First-principles data

r2SCAN predicts that a (110) film of Co2ZnSi (about 11 Å thick (on the ordered crystal's own axes), with Ir for the outermost Co) has a calculated band gap of 0.00 eV.

HISS predicts that a (110)-oriented surface of TiTaIr2 (P4/mmm, No. 123) (thickness t = 4.1 Å) has a calculated band gap of 0.00 eV.